* unsupported 8-cation-layer Hf₀.₅Zr₀.₅O₂ (011) slab cleaved from the centrosymmetric orthorhombic Pbcn phase, indexed with a = 4.9 Å, b = 5.7 Å, c = 5.2 Å, alternating Hf/Zr layers, coverage of 3 H₂O per 38 Å² surface cell on each side: LDA on r2SCAN+rVV10 geometries (remark: the same calculation in r2SCAN+rVV10 missed its lab check) surface formation energy (mean of both faces, relative to the crystal and free H2O at 0 K) -0.47 J m⁻², ΔE_ads per H₂O vs. the bare slab (exothermic if negative) -1.785 eV
* vacuum-separated ZrO₂ (211) slab containing 5 cation planes and constructed from the antipolar orthorhombic structure (space group Pbca), indexing cell: 10.1 × 5.3 × 5.1 Å, surface substitution: O → 2 F, count on each face: 4 per 91 Å² cell: PBEsol on r2SCAN+rVV10 geometries (remark: not checked against measurements) surface formation energy (mean of both faces, relative to the crystal and free HF and H2O at 0 K) -0.19 J m⁻², E_form referenced to monoclinic P21/c bulk and free molecular HF and H₂O at 0 K -13.6 meV per cation, total energy of the corresponding bulk phase relative to the bulk m-phase (P21/c) 41.0 meV per cation, total-energy change per oxygen atom of the bare film replaced by 2 F, with uptake of HF and release of H₂O (exothermic if negative) -1.968 eV, abs(E_vac(top face) − E_vac(bottom face)) 0.00 eV